First-principles data

1. MgCd2O3 (Cm): PBEsol density 5.599 g/cm³, mean distance to the nearest neighbour 2.065 Å, lattice constant a 12.73 Å, lattice constant b 3.469 Å, lattice constant c 8.219 Å, β of the conventional cell 103.8 °